Computed values

| crystal | symmetry | case | functional | remark | result |
|---|---|---|---|---|---|
| CoNiSn2 | P-3m1 | - | DFT-r2SCAN | - | electron-phonon resistivity at 300 K 9 micro-ohm cm |
| Zn7P | Fm-3m | - | DFT-HSE06 | - | DOS within ~0.2 eV of E_F 0.270 states/eV per atom |
| SrCaAu2Ga2 | P-3m1 | - | DFT-HSE06 | - | incompressibility 57 GPa |
| Pb3Si5 | Pmm2 | - | DFT-r2SCAN | - | volume per atom 27 Å³/atom |
| Cd4ZnSe2Te3 | R3m | - | PET-MAD-S 1.6+D3(BJ) (machine-learned potential) | - | second-order elastic constant C44 12.32 GPa; Poisson's ratio (Hill) 0.347; longitudinal wave velocity of the polycrystalline aggregate 3.374 km/s; aggregate shear-wave velocity V_S 1.633 km/s; Debye temperature from elastic constants 174.5 K |
| AuCNS | R3m | - | DFT-PBEsol | - | enthalpy of formation 0.5 eV atom⁻¹ |
| RhPt | Pm-3m | - | HSE12 | without LO-TO splitting | top zone-centre optical mode 177 1/cm |
| AlB2P2As | Imm2 | - | DFT-r2SCAN | - | volume per atom 15 Å³/atom |
| Rb2MgI2Cl2 | I4/mmm | - | DFT-PBEsol | - | electron effective mass m* 0.36 m₀ |
| LaPt2Zn2 | P4/mmm | - | HISS | - | calculated energy gap 0.0 eV |
| Mg2Cd4SeTe5 | P3m1 | - | DFT-PBEsol | - | enthalpy of formation -0.6 eV atom⁻¹ |
| Hg4Zn3Se2Te5 | R3m | +2.4% (11-20) biaxial strain | DFT-r2SCAN | - | strain-induced change in total energy 8.351 meV/atom; half-trace of the in-plane stress tensor (compression negative) 1.802 GPa |
| RuCuAl2 | Fm-3m | - | optB88-vdW | - | volume per atom 14 Å³/atom |
| Cs3TaS2Se2 | Fmm2 | - | DFT-PBEsol | - | volume per atom 38 Å³/atom |
| InGa3P3Sb | R3m | - | HSE12s | - | calculated energy gap 0.0 eV |
| geikielite (magnesium metatitanate) | - | - | PBEsol+DMFT | - | maximum long-time d-shell magnetic moment in the paramagnetic phase 0.036 μB; largest equal-time local magnetic moment of any d shell 1.168 μB |
| ZrRuCoSi2 | I-4m2 | - | DFT-HSE06 | - | volume per atom 14 Å³/atom |
| LaIrGe | P63/mmc | - | DFT-r2SCAN | - | volume per atom 23 Å³/atom |
| GeHf2SiSb2 | P-4m2 | - | DFT-HSE06 | - | calculated energy gap 0.0 eV |
| MgCd2ZnS4 | P-42m | - | DFT-PBEsol | - | lowest ω_opt(Γ) (< 0 if imaginary) 54.04 1/cm; ε_∞ (isotropic average) 5.636; κ_l,avg (300 K) 10.47 W/m·K; lattice thermal conductivity perpendicular to the c axis at room temperature 10.98 W/m·K; κ_L,c(300 K) 9.471 W/m·K; orientation-averaged phonon thermal conductivity at room temperature for isotopically pure material 10.97 W/m·K |
| L10 AuCu | P4/mmm | uniaxially strained by -1.6% along [001] | EAM (force field) | - | lowest ω_opt(Γ) (< 0 if imaginary) 143.9 1/cm |
| TaRh2Al | Fm-3m | - | SCAN | - | DOS within ~0.2 eV of E_F 0.987 states/eV per atom; mean Fermi velocity ⟨v_F⟩ 2.696 10⁵ m/s |
| CaAg2 | Imma | +3% (010) biaxial strain | DFT-PBEsol | - | DOS within ~0.2 eV of E_F 0.363 states/eV per atom; strain-induced change in total energy 14.43 meV/atom; half-trace of the in-plane stress tensor (compression negative) 3.374 GPa |
| CaAuAs | Amm2 | - | DFT (LDA) | - | DOS within ~0.4 eV of E_F 0.264 states/eV per atom |